Computed values

We ran r2SCAN+rVV10 on an individual Co atom on the (100) surface of Ta and found that its nearest-neighbor Ta distance at the saddle point of the minimum-barrier hop is 2.24 angstrom, its z_TS − z_top(clean) for the lowest-barrier hop is 0.93 angstrom, its q_Bader at the saddle point of the easiest hop is -0.79 e and its magnitude of the adatom's Hirshfeld magnetic moment (spin only) at the easiest hop's transition state is 1.25 μB.
When a lone O ad-atom directly on TaC(100), with no layer in between is calculated with r2SCAN+rVV10, the nearest-neighbor Ta distance at the saddle point of the minimum-barrier hop is 1.88 angstrom, the z_TS − z_top(clean) for the lowest-barrier hop is 1.51 angstrom, the q_Bader at the saddle point of the easiest hop is -1.09 e and the magnitude of the adatom's Hirshfeld magnetic moment (spin only) at the easiest hop's transition state is 0.00 μB.